Computed values

* Ge₃Mg₁₀O₁₆ (space group No. 166), no spin: r²SCAN mass per unit volume 4.14 g/cm3, atomisation energy per atom 5.24 eV/atom
* CuHfPt (space group No. 62): r²SCAN E_f -0.81 eV/atom
* BiCdGaSe (space group No. 186): r2SCAN+rVV10 B_0 48 GPa
* NaNi₃O₁₂Te₂ (space group No. 147): r²SCAN B_0 93 GPa
* cobalt monogermanide (space group No. 14), (102̄) face: r²SCAN surface formation energy 1.18 J m-2
* Fe₉(OH)₂₇·5H₂O (space group No. 1): r2SCAN+U+rVV10 shear modulus 40 GPa, modulus of elasticity in tension 100 GPa
* Cs₄S₅W (space group No. 11): GW (G0W0@HSE06) calculated band-gap energy 2.31 eV
* Mn13O16(PO4)2 (space group I212121): r2SCAN+U calculated direct gap E_g^dir 0.35 eV
* Ba2CuNbO6 (space group I41/amd): r²SCAN highest magnetic moment on any atom 0.79 μ_B, saturation magnetization 0.00 T, lowest energy among non-FM spin configurations, referenced to FM -103 meV per magnetic atom
* BeHg₃S₄ (space group No. 186): r2SCAN+rVV10 magnetization M 0.00 μB per atom
* CrMo5Te6 (space group Pm): r2SCAN+rVV10 mass per unit volume 6.64 g/cm3, atomisation energy per atom 4.27 eV/atom
* thallium(I) sulfide (space group No. 194): HSE06 calculated band-gap energy 0.15 eV [lab value: Tl2S (R-3): band gap 1.2 eV]
* Co3SiC (space group Cmcm): GGA-PBEsol (remark: the magnetic order is undecided) highest magnetic moment on any atom 0.18 μ_B, saturation magnetization 0.04 T, magnitude of the spin polarization at the Fermi level 3 %, lowest energy among non-FM spin configurations, referenced to FM 1 meV per magnetic atom
* MnCoIrSi (space group F-43m), transition: Curie: r2SCAN linear response, Monte Carlo Curie temperature from linear response 1208 K
* CoCu₃Ni (space group No. 166), double counting: fixed, bands: pbesol, kelvin: 600: PBEsol+DMFT at 600 K with a fixed double counting, paramagnetic energy gap from paramagnetic DMFT 0.0 eV, mass renormalisation factor within DMFT 2.10, DMFT electronic specific heat coefficient per formula unit 34.8 mJ/(mol K²), maximum persistent local magnetic moment along one axis in the paramagnetic state (DMFT) 0.90 μ_B, largest single-axis instantaneous local moment from dynamical mean-field theory 1.65 μ_B
* Mn₄N₃ (space group No. 166): r²SCAN average volume per atom 11.5 Å3/atom